Computed values

Crystal, Space group, Functional, Density of states within about 0.2 eV of the Fermi energy [states/eV per atom]
tetragonal Au₂BaGaGe, I-4m2, r2SCAN+SOC, 0.429